First-principles data

[ωB97M-V//r2SCAN+rVV10] Zr(NMe2)4 adsorbed on Ge(100)-(2×1), with one OH and one H on each dimer, and every OH on the same side of the row, coverage 0.78 per nm², reacted: ZrC8H25N4 (with H from the surface, on O) (remark: not checked against measurements; other products may be lower): reaction energy for chemisorption from the gas, with reaction at the surface (negative = exothermic) = -2.79 eV